First-principles data

Ga2NAs [Pmc21]
functional: GAM
volume per atom: 17.8 Å3/atom